elementary step NiCl$_{2}$* → NiCl* + Cl* on NiAl(110) (Al/Ni termination, CH$_{3}$CH(CH$_{2}$)CH$_{3}$ precoverage 3.2 nm⁻²), 0.94 nm² cell | RPBE//rev-vdW-DF2 (remark: it may split as it lands) | transition-state energy relative to the adsorbed reactant 0.30 eV
(100) face of bare copper, ordered monolayer of the thiol C7H8S (R-SH → RS* + ½ H2, R = benzyl), 4.51 molecules per nm², 2 per cell | rev-vdW-DF2 (remark: not checked against measurements) | φ (uncoated substrate) 4.81 eV
gaseous Mo(O)H(iPr-amd), name: (N,N'-diisopropylacetamidinato)hydridooxomolybdenum | ωB97M-V//ωB97X-D3(BJ) (remark: not checked against measurements; a ground state's spin is unsure) | adiabatic electron affinity (EA_a) 0.66 eV
NbN (space group P-6m2), Sb migration by the vacancy mechanism, on N's site, paired with a vacancy of N | DFT-r2SCAN (remark: a structure wasn't relaxed in its final electronic state) | Bader charge on Sb at the saddle point -0.71 e | μ(Sb) at the transition state 0 μB | V$_{rel}$ (saddle point) 23.3 Å^3 | shortest Sb–Nb separation in the transition-state geometry 2.44 Å | shortest Sb–N separation in the transition-state geometry 2.96 Å
Si$_{3}$N$_{4}$/Al$_{0.25}$Ga$_{0.75}$N structure with polar interfaces, N vacancy (charge -1; 1.2 Å into the amorphous Si3N4 from the interface at the metal face (0001) of Al0.25Ga0.75N; nearest its centre are Si at 1.1 Å, Ga at 1.8 Å and Si at 1.9 Å) in a stack | PBEsol on HSE06 geometries (remark: atoms' shifts narrowly missed their lab check; one small model of the interface) | initial-state Si 2p BE with the defect minus that without it, for one atom 3.4 Å from the defect center -0.23 eV | initial-state N 1s BE with the defect minus that without it, for one atom 3.4 Å from the defect center -0.03 eV | initial-state N 1s BE with the defect minus that without it, for one atom 3.6 Å from the defect center -0.30 eV | initial-state Ga 2p BE with the defect minus that without it, for one atom 3.6 Å from the defect center -0.34 eV
alpha-quartz GeO2 (space group P3121), Hf on Ge's site next to a vacancy of Ge, charge 0, atom: O with 2 O at 1.41 to 1.50 Å and 1 Hf at 2.74 Å, part of the defect | DFT-r2SCAN | net Bader charge on O in the ground state -0.10 e | defect-induced change in the Bader charge on oxygen 1.16 e
(100)-oriented LiF surface, reaction Li* + F* + N2H4(g) → Li vacancy + LiF(N2H4)(g) at a top Li atom (originally bonded to 5 F), 1.18 nm² cell | r2SCAN+rVV10 (remark: not checked against measurements) | overall reaction energy per removed atom 3.13 eV
bare monoclinic HfO$_{2}$($\bar{1}$11), reaction WCl5 → WCl4* + Cl* (dissociative adsorption), 1.31 nm² cell | HSE06-D3(BJ)//r2SCAN+rVV10 (remark: r2SCAN+rVV10 missed its lab check on barriers) | energy barrier measured from the adsorbed state 0.32 eV | transition-state energy relative to the separated reactants -3.66 eV | reverse barrier 0.56 eV